Formula; Space group; Theory; Remark; Result; experiment
MoO(SO4); P-1; HSE06; without scattering by spins; "lattice thermal conductivity along a at 300 K by the Boltzmann equation in HSE06 3.64 W/(m K); lattice thermal conductivity along b at 300 K by the Boltzmann equation in HSE06 3.77 W/(m K); lattice thermal conductivity along c at 300 K by the Boltzmann equation in HSE06 3.59 W/(m K); mean lattice thermal conductivity with one isotope of each element at 300 K by the Boltzmann equation in HSE06 3.88 W/(m K); lattice thermal conductivity in its best direction at 300 K by the Boltzmann equation in HSE06 5.67 W/(m K)"; -
sodium aurate; Cmcm; HSE06; -; "lattice thermal conductivity along a at 300 K by the Boltzmann equation in HSE06 34.48 W/(m K); lattice thermal conductivity along b at 300 K by the Boltzmann equation in HSE06 2.37 W/(m K); lattice thermal conductivity along c at 300 K by the Boltzmann equation in HSE06 3.06 W/(m K); free path beyond which half of the heat is carried at 300 K by the Boltzmann equation in HSE06 34.5 nm; mean lattice thermal conductivity with one isotope of each element at 300 K by the Boltzmann equation in HSE06 13.32 W/(m K); share of the heat-carrying phonons' scattering that is by four-phonon collisions at 300 K by the Boltzmann equation in HSE06 13.2 %"; -
BaLaY3Si3O13; P-3; HSE06; -; "lattice thermal conductivity along a at 300 K by the Boltzmann equation in HSE06 1.64 W/(m K); lattice thermal conductivity along b at 300 K by the Boltzmann equation in HSE06 1.64 W/(m K); lattice thermal conductivity along c at 300 K by the Boltzmann equation in HSE06 1.58 W/(m K); free path beyond which half of the heat is carried at 300 K by the Boltzmann equation in HSE06 17.6 nm; mean lattice thermal conductivity with one isotope of each element at 300 K by the Boltzmann equation in HSE06 1.63 W/(m K); share of the heat-carrying phonons' scattering that is by four-phonon collisions at 300 K by the Boltzmann equation in HSE06 10.7 %"; -
Ba2NbVO6; I4/mmm; HSE06; without scattering by spins; "lattice thermal conductivity along a at 300 K by the Boltzmann equation in HSE06 7.01 W/(m K); lattice thermal conductivity along b at 300 K by the Boltzmann equation in HSE06 7.01 W/(m K); lattice thermal conductivity along c at 300 K by the Boltzmann equation in HSE06 5.93 W/(m K); mean lattice thermal conductivity with one isotope of each element at 300 K by the Boltzmann equation in HSE06 6.67 W/(m K); lattice thermal conductivity in its best direction at 300 K by the Boltzmann equation in HSE06 7.01 W/(m K)"; -
Ni(ClO3)2; P21/c; HSE06; without scattering by spins; "lattice thermal conductivity along a at 300 K by the Boltzmann equation in HSE06 2.71 W/(m K); lattice thermal conductivity along b at 300 K by the Boltzmann equation in HSE06 1.34 W/(m K); lattice thermal conductivity along c at 300 K by the Boltzmann equation in HSE06 1.95 W/(m K); mean lattice thermal conductivity with one isotope of each element at 300 K by the Boltzmann equation in HSE06 2.00 W/(m K); lattice thermal conductivity in its best direction at 300 K by the Boltzmann equation in HSE06 2.74 W/(m K)"; -
InAl3As4; P-43m; HSE06; -; "lattice thermal conductivity along a at 300 K by the Boltzmann equation in HSE06 31.31 W/(m K); lattice thermal conductivity along b at 300 K by the Boltzmann equation in HSE06 31.31 W/(m K); lattice thermal conductivity along c at 300 K by the Boltzmann equation in HSE06 31.31 W/(m K); free path beyond which half of the heat is carried at 300 K by the Boltzmann equation in HSE06 290.6 nm; mean lattice thermal conductivity with one isotope of each element at 300 K by the Boltzmann equation in HSE06 31.40 W/(m K); share of the heat-carrying phonons' scattering that is by four-phonon collisions at 300 K by the Boltzmann equation in HSE06 12.0 %"; -
PrVO4; I41/amd; HSE06; -; "lattice thermal conductivity along a at 300 K by the Boltzmann equation in HSE06 7.88 W/(m K); lattice thermal conductivity along b at 300 K by the Boltzmann equation in HSE06 7.88 W/(m K); lattice thermal conductivity along c at 300 K by the Boltzmann equation in HSE06 10.51 W/(m K); free path beyond which half of the heat is carried at 300 K by the Boltzmann equation in HSE06 42.6 nm; mean lattice thermal conductivity with one isotope of each element at 300 K by the Boltzmann equation in HSE06 8.76 W/(m K); share of the heat-carrying phonons' scattering that is by four-phonon collisions at 300 K by the Boltzmann equation in HSE06 7.3 %"; -
cubic pyrochlore yttrium digermanate; -; HSE06; -; "lattice thermal conductivity along a at 300 K by the Boltzmann equation in HSE06 6.33 W/(m K); lattice thermal conductivity along b at 300 K by the Boltzmann equation in HSE06 6.33 W/(m K); lattice thermal conductivity along c at 300 K by the Boltzmann equation in HSE06 6.33 W/(m K); free path beyond which half of the heat is carried at 300 K by the Boltzmann equation in HSE06 41.0 nm; mean lattice thermal conductivity with one isotope of each element at 300 K by the Boltzmann equation in HSE06 6.35 W/(m K); share of the heat-carrying phonons' scattering that is by four-phonon collisions at 300 K by the Boltzmann equation in HSE06 13.0 %"; -
Ga3Al3O8; Cm; HSE06; -; "lattice thermal conductivity along a at 300 K by the Boltzmann equation in HSE06 12.80 W/(m K); lattice thermal conductivity along b at 300 K by the Boltzmann equation in HSE06 29.96 W/(m K); lattice thermal conductivity along c at 300 K by the Boltzmann equation in HSE06 8.64 W/(m K); free path beyond which half of the heat is carried at 300 K by the Boltzmann equation in HSE06 105.4 nm; mean lattice thermal conductivity with one isotope of each element at 300 K by the Boltzmann equation in HSE06 18.30 W/(m K); share of the heat-carrying phonons' scattering that is by four-phonon collisions at 300 K by the Boltzmann equation in HSE06 3.8 %"; -
GeSi2N4; Cc; HSE06; -; "lattice thermal conductivity along a at 300 K by the Boltzmann equation in HSE06 78.84 W/(m K); lattice thermal conductivity along b at 300 K by the Boltzmann equation in HSE06 69.74 W/(m K); lattice thermal conductivity along c at 300 K by the Boltzmann equation in HSE06 96.30 W/(m K); free path beyond which half of the heat is carried at 300 K by the Boltzmann equation in HSE06 633.8 nm; mean lattice thermal conductivity with one isotope of each element at 300 K by the Boltzmann equation in HSE06 88.83 W/(m K); share of the heat-carrying phonons' scattering that is by four-phonon collisions at 300 K by the Boltzmann equation in HSE06 2.0 %"; -
Ga3AlN4; P6_3mc; HSE06; -; "lattice thermal conductivity along a at 300 K by the Boltzmann equation in HSE06 139.41 W/(m K); lattice thermal conductivity along b at 300 K by the Boltzmann equation in HSE06 139.41 W/(m K); lattice thermal conductivity along c at 300 K by the Boltzmann equation in HSE06 143.79 W/(m K); free path beyond which half of the heat is carried at 300 K by the Boltzmann equation in HSE06 683.8 nm; mean lattice thermal conductivity with one isotope of each element at 300 K by the Boltzmann equation in HSE06 150.95 W/(m K); share of the heat-carrying phonons' scattering that is by four-phonon collisions at 300 K by the Boltzmann equation in HSE06 2.7 %"; -
gallium mononitride; P4_2/mnm; HSE06; -; "lattice thermal conductivity along a at 300 K by the Boltzmann equation in HSE06 141.99 W/(m K); lattice thermal conductivity along b at 300 K by the Boltzmann equation in HSE06 141.99 W/(m K); lattice thermal conductivity along c at 300 K by the Boltzmann equation in HSE06 202.07 W/(m K); free path beyond which half of the heat is carried at 300 K by the Boltzmann equation in HSE06 780.7 nm; mean lattice thermal conductivity with one isotope of each element at 300 K by the Boltzmann equation in HSE06 174.44 W/(m K); share of the heat-carrying phonons' scattering that is by four-phonon collisions at 300 K by the Boltzmann equation in HSE06 4.5 %"; GaN (P63mc): thermal conductivity 2 W/(cm K) (single crystal, 1e+18 carriers per cm³, in the basal plane, 298 K, n-type, laser flash), thermal conductivity 2 W/(cm K) (single crystal, 1e+18 carriers per cm³, along c, 298 K, n-type, laser flash)
BaSr2Ge3O9; P-1; HSE06; -; "lattice thermal conductivity along a at 300 K by the Boltzmann equation in HSE06 1.36 W/(m K); lattice thermal conductivity along b at 300 K by the Boltzmann equation in HSE06 1.33 W/(m K); lattice thermal conductivity along c at 300 K by the Boltzmann equation in HSE06 1.44 W/(m K); free path beyond which half of the heat is carried at 300 K by the Boltzmann equation in HSE06 17.3 nm; mean lattice thermal conductivity with one isotope of each element at 300 K by the Boltzmann equation in HSE06 1.41 W/(m K); share of the heat-carrying phonons' scattering that is by four-phonon collisions at 300 K by the Boltzmann equation in HSE06 10.8 %"; -
stannite-type Cu2HgGeS4; -; HSE06; -; "lattice thermal conductivity along a at 300 K by the Boltzmann equation in HSE06 2.37 W/(m K); lattice thermal conductivity along b at 300 K by the Boltzmann equation in HSE06 2.37 W/(m K); lattice thermal conductivity along c at 300 K by the Boltzmann equation in HSE06 1.50 W/(m K); free path beyond which half of the heat is carried at 300 K by the Boltzmann equation in HSE06 84.9 nm; mean lattice thermal conductivity with one isotope of each element at 300 K by the Boltzmann equation in HSE06 2.10 W/(m K); share of the heat-carrying phonons' scattering that is by four-phonon collisions at 300 K by the Boltzmann equation in HSE06 28.2 %"; -
KGa3Al2SnP6; R3m; HSE06; -; "lattice thermal conductivity along a at 300 K by the Boltzmann equation in HSE06 14.37 W/(m K); lattice thermal conductivity along b at 300 K by the Boltzmann equation in HSE06 14.37 W/(m K); lattice thermal conductivity along c at 300 K by the Boltzmann equation in HSE06 1.97 W/(m K); free path beyond which half of the heat is carried at 300 K by the Boltzmann equation in HSE06 43.5 nm; mean lattice thermal conductivity with one isotope of each element at 300 K by the Boltzmann equation in HSE06 10.56 W/(m K); share of the heat-carrying phonons' scattering that is by four-phonon collisions at 300 K by the Boltzmann equation in HSE06 11.9 %"; -
SrAlGeBO6; P2_1/c; HSE06; -; "lattice thermal conductivity along a at 300 K by the Boltzmann equation in HSE06 3.55 W/(m K); lattice thermal conductivity along b at 300 K by the Boltzmann equation in HSE06 4.28 W/(m K); lattice thermal conductivity along c at 300 K by the Boltzmann equation in HSE06 4.50 W/(m K); free path beyond which half of the heat is carried at 300 K by the Boltzmann equation in HSE06 29.7 nm; mean lattice thermal conductivity with one isotope of each element at 300 K by the Boltzmann equation in HSE06 4.13 W/(m K); share of the heat-carrying phonons' scattering that is by four-phonon collisions at 300 K by the Boltzmann equation in HSE06 4.4 %"; -
double perovskite Ba2MgTeO6; -; HSE06; -; "lattice thermal conductivity along a at 300 K by the Boltzmann equation in HSE06 6.67 W/(m K); lattice thermal conductivity along b at 300 K by the Boltzmann equation in HSE06 6.67 W/(m K); lattice thermal conductivity along c at 300 K by the Boltzmann equation in HSE06 6.67 W/(m K); free path beyond which half of the heat is carried at 300 K by the Boltzmann equation in HSE06 39.9 nm; mean lattice thermal conductivity with one isotope of each element at 300 K by the Boltzmann equation in HSE06 6.72 W/(m K); share of the heat-carrying phonons' scattering that is by four-phonon collisions at 300 K by the Boltzmann equation in HSE06 7.1 %"; -
Na3In2Hf4N8F; R-3m; HSE06; -; "lattice thermal conductivity along a at 300 K by the Boltzmann equation in HSE06 12.84 W/(m K); lattice thermal conductivity along b at 300 K by the Boltzmann equation in HSE06 12.84 W/(m K); lattice thermal conductivity along c at 300 K by the Boltzmann equation in HSE06 1.78 W/(m K); free path beyond which half of the heat is carried at 300 K by the Boltzmann equation in HSE06 18.3 nm; mean lattice thermal conductivity with one isotope of each element at 300 K by the Boltzmann equation in HSE06 9.20 W/(m K); share of the heat-carrying phonons' scattering that is by four-phonon collisions at 300 K by the Boltzmann equation in HSE06 11.5 %"; -
Sr2Hf3O8; C2/m; HSE06; -; "lattice thermal conductivity along a at 300 K by the Boltzmann equation in HSE06 5.32 W/(m K); lattice thermal conductivity along b at 300 K by the Boltzmann equation in HSE06 7.27 W/(m K); lattice thermal conductivity along c at 300 K by the Boltzmann equation in HSE06 8.44 W/(m K); free path beyond which half of the heat is carried at 300 K by the Boltzmann equation in HSE06 69.9 nm; mean lattice thermal conductivity with one isotope of each element at 300 K by the Boltzmann equation in HSE06 6.94 W/(m K); share of the heat-carrying phonons' scattering that is by four-phonon collisions at 300 K by the Boltzmann equation in HSE06 3.7 %"; -